Computed values

Formula & Case & Method & Remark & Passivation reaction energy (negative if exothermic) exchanging atoms with N2 molecules (Fermi level at mid-gap of SnO) [eV] & Passivation reaction energy (negative if exothermic) from NH3, releasing 3/2 H2 (Fermi level at mid-gap of SnO) [eV] \\
\hline
N-decorated V_O near the interface of amorphous Al2O3 on SnO(001) & 1.1 Å into the a-Al2O3 from interface 1 & r2SCAN+rVV10 & one site in one model; not checked against measurements & -1.76 & -0.77 \\